According to transition-state theory on rev-vdW-DF2//r2SCAN+rVV10, the reaction N-H* + ZrCp(NMe2)3 → N-Zr(C5H5)(NMe2)2* + HNMe2 (first ligand exchange) on dimerized silicon (100)-(2×1) whose dimers each carry one hydrogen atom and one NH2 group, the latter always on the same side of the row (1.18 nm² cell) (remark: r2SCAN+rVV10 missed its lab check on barriers) has a base-10 logarithm of the forward reaction rate constant (s⁻¹) from the adsorbed complex at 100 °C of 6.7, a base-10 logarithm of the forward reaction rate constant (s⁻¹) from the adsorbed complex at 200 °C of 7.7, a base-10 logarithm of the forward reaction rate constant (s⁻¹) from the adsorbed complex at 300 °C of 8.3 and a base-10 logarithm of the forward reaction rate constant (s⁻¹) from the adsorbed complex at 400 °C of 8.7.

At the ωB97X-D3(BJ) level, the homogeneous gas-phase reaction of the Hf(N(CH3)2)4 precursor with SiH2Cl2 (silylated product Hf(N(CH3)2)3(SiHCl2), byproduct HN(CH3)2) shows an entropy of the singlet transition state for step 1 of 2 relative to the separated reactants at 298 K and 1 bar of -184.0 J/(mol K) and a ΔZPE‡ relative to separated reactants (singlet path, step 1 of 2) of 0.8 kJ/mol.

According to r2SCAN ΔSCF on r2SCAN+rVV10 geometries, a Cl atom (bonded to Hf of the surface) of reacted SiMeCl3 (split into CH3Cl2Si (on O) and Cl (on Hf)) on amorphous HfO2 with 6.7 OH per nm² (coverage 0.84 per nm²) (remark: its lab check passed, but had no case like this; one small patch, and a learned potential made the glass; other products may be lower) has a binding energy E_b of the chlorine 2p3/2 level with respect to the vacuum level of the surface without adsorbates (calibrated to one measured line) of 202.13 eV.

At the r2SCAN ΔSCF on r2SCAN+rVV10 geometries level, a C atom (bonded to 2 H, O and C; one of 5 alike) of intact adsorbed Nb(OEt)5 on hydroxylated α-Al2O3(0001), with 15.3 bridging OH per nm² (coverage 0.73 per nm²) (remark: not checked against measurements) shows a core-level C 1s binding-energy shift (relative to C bonded to 2 H, O and C in gaseous Nb(OEt)5) of -0.84 eV, an initial-state part of the C 1s shift (relative to C bonded to 2 H, O and C in gaseous Nb(OEt)5) of -0.10 eV and a final-state (screening) part of the C 1s shift (relative to C bonded to 2 H, O and C in gaseous Nb(OEt)5) of -0.74 eV.

At the HSE06 (partly with r2SCAN force constants) + T-matrix and Boltzmann transport level, an iridium atom occupying a carbon lattice site in 4H-carborundum (4H polytype, quasi-cubic (k) C site, charge -1, Ir relaxed off the site, no free-carrier scattering, 1e20 defects/cm³) (remark: the same calculation in r2SCAN missed its lab check on dopants that give free carriers; the defect's scattering is probably a little low; from a small supercell, whose images affect the defect strongly) shows a lattice thermal conductivity perpendicular to the c axis at room temperature of 119 W/(m K) and a lattice contribution to the thermal conductivity in the c direction at room temperature of 108 W/(m K).

According to r2SCAN+rVV10, Ge(110) whose top Ge atoms each carry one H, after 26.5 O per nm² have adsorbed (1.36 nm² cell) (remark: a rebuilt layer, which a real surface needn't reach; this method missed its lab check on level shifts) has an E_v of the slab's upper half relative to E_vac of -6.39 eV and a LUMO level of the upper half of the slab relative to vacuum of -4.75 eV.

According to HSE06 (partly with r2SCAN force constants) + T-matrix and Boltzmann transport, a vanadium atom occupying a zinc lattice site in zincite (zinc(II) oxide) (charge +1, 2 unpaired electrons, no free-carrier scattering, 1e20 defects/cm³) (remark: the same calculation in r2SCAN missed its lab check on dopants that give free carriers; the defect's scattering is probably a little low; leaves out scattering by the defect's spin or reorientation) has an average phonon-defect scattering rate at 1.5 THz due to force-constant changes only of 0.38 ns⁻¹, an average phonon-defect scattering rate at 2 THz due to force-constant changes only of 1.1 ns⁻¹, an average phonon-defect scattering rate at 3 THz due to force-constant changes only of 15 ns⁻¹ and an average phonon-defect scattering rate at 4 THz due to force-constant changes only of 9.4 ns⁻¹.

At the PBE0-D3(BJ)/SMD//B3LYP-D4 level, the aqueous cleavage of the Si-N bond of Si(OSi(OH)3)(OH)2-NHSiH3 (a cluster model of nitride with silica on it) by OH⁻ with N(CH3)4⁺ (3 further explicit waters, etchant at 1 mol/L, its parts already together, associative path) (remark: this method missed its lab check; in ωB97M-V/SMD it lies below a neighboring minimum, so is no barrier from that side) shows a ΔG(TS3, Si–N cleavage) vs. separated reactants at 25 °C of -1.6 kJ/mol.